Calculated properties

We ran MS2 on cubic Rb3CoH6 [No. 225] and found that its cell volume per atom is 15.5 Å³/atom.
When monoclinic Ag4SnGeS6 [No. 8] (at 8 gigapascals) is calculated with PET-OMAD-S (machine-learned potential), the cell volume per atom is 19.1 Å³/atom.